Calculated properties

Q: What does HSE06 hybrid DFT give for an interstitial B atom in diamond cubic Si (space group Fd-3m) (charge 0, spin 1/2, about Cs symmetry, nucleus: Si with 4 Si at 2.34 to 2.35 Å, 3.48 Å from the atom with the most spin, mean of 2 alike) (remark: this charge is never the stable one)?
A: The atomic spin population (Voronoi partitioning) is 0.034 electrons, the s-projected spin magnetization within the atom's PAW sphere is 0.003 electrons, the integrated p spin density inside the atomic PAW sphere is 0.008 electrons and the d-orbital spin population in the atom's PAW sphere is 0.002 electrons.